{"formula": "gas-phase reaction WO3 → WO2 + O", "xc": "ωB97M(2)//PBE0-D3(BJ)", "remark": "not checked against measurements", "bond dissociation enthalpy at 298 K [kJ/mol]": 594.5}